Calculated properties

r2SCAN on r2SCAN+rVV10 geometries run on B/P co-doped amorphous silica (3 B and 2 P per 14 Si, Si28B6P4O75 supercell), reaction B-O + CH3OH → B-OCH3 + H-O of one molecule with one B-O bond, one typical scissile bond of 1.36 Å, first coordination shell of the attacked B: 3 O, of the leaving O: 1 B and 1 Si subtending 124° (remark: not checked against measurements; the glass is a bond-switching model) finished: reactant complex energy with respect to the isolated molecule and the empty glass = -0.32 eV
r2SCAN on r2SCAN+rVV10 geometries run on SiO2 (amorphous, Si:OH = 6:1, model formula Si36O75H6), reaction Si-OH + HBr → Si-Br + H2O of one molecule with one Si-OH bond, one representative site: d(Si–O) = 1.61 Å, ∠Si–O–H = 121°, attacked Si neighbors 4 O, leaving O neighbors 1 H + 1 Si (remark: not checked against measurements; the glass is a bond-switching model; includes a lasting rearrangement of the glass) finished: reactant complex energy with respect to the isolated molecule and the empty glass = -0.12 eV
r2SCAN+rVV10 run on Si27C18O45H54 model of porous organosilicate glass (SiCOH) with two methyls for every three silicon atoms, reaction Si-CH3 + H2S → Si-SH + CH4 of one molecule with one Si-CH3 bond, for one 1.84 Å Si–C bond selected for low transition-state energy, attacked Si coordinated by 3 O and 1 C, leaving C by 3 H and 1 Si, at 111°, 111° and 111° to the breaking bond (remark: not checked against measurements; the glass is a bond-switching model) finished: reactant complex energy with respect to the isolated molecule and the empty glass = -0.40 eV
r2SCAN on r2SCAN+rVV10 geometries run on amorphous Si4O5N2 network, reaction Si-O + HCl → Si-Cl + H-O of one molecule with one Si-O bond, one bond chosen as representative, 1.64 Å long, coordination 3 O + 1 N at the attacked Si and 2 Si at the leaving O, angle at that O 117° (remark: not checked against measurements; a learned potential made the glass) finished: reactant complex energy with respect to the isolated molecule and the empty glass = 1.18 eV
r2SCAN on r2SCAN+rVV10 geometries run on amorphous LaAlO3 network, reaction Al-O + H2O → Al-OH + H-O of one molecule with one Al-O bond, for one 1.71 Å Al–O bond chosen for a low-energy transition state, attacked Al bonded to 4 O, leaving O bonded to 1 Al and 2 La at 128° and 130° to that bond (remark: not checked against measurements; a learned potential made the glass; other bonds change too; the search is unsure in glasses with a metal; includes a lasting rearrangement of the glass) finished: reactant complex energy with respect to the isolated molecule and the empty glass = -0.05 eV
r2SCAN on r2SCAN+rVV10 geometries run on amorphous ZrSiO4, reaction Si-O + H2 → Si-H + H-O of one molecule with one Si-O bond, at one 1.67 Å bond picked as typical, with the attacked Si bonded to 4 O, and the leaving O to 1 Si and 2 Zr at angles of 126° and 129° to the bond (remark: not checked against measurements; a learned potential made the glass; the search is unsure in glasses with a metal) finished: reactant complex energy with respect to the isolated molecule and the empty glass = 0.23 eV